Q: What does DD-r2SCAN + one-dimensional multiphonon theory with HSE06 coupling give for sulfur on the oxygen site (S_O) in corundum (aluminum(III) oxide) (net magnetization 0 μB (q = +4), 1 μB (q = +3)) (remark: it has rearranged away from the named sites; one charge is never the lowest (negative U); an unsure charge correction; the carrier changes its orbital on the way; from an extrapolated curve; other routes probably dominate; such values missed their lab check badly, and real capture can be far faster)?
A: The direct multiphonon-emission cross section for conduction-band electron capture at 300 K, q = +4 is 2.7e-23 cm².

Q: What does PBEsol on r2SCAN geometries give for interstitial Mo in amorphous SiO2 (electron chemical potential at midgap) (remark: not checked against measurements; a learned potential made the glass; this method may prefer other sites)?
A: The energetically favored charge state is 1 e.